We ran r²SCAN+U on BaVS2O8 (space group R-3) (absolute temperature 600 K) and found that its median MFP of heat-carrying phonons is 8.9 nm, its median group speed of heat-conducting phonon modes is 2.7 km s⁻¹ and its median relaxation time of heat-carrying phonons is 3.0 ps.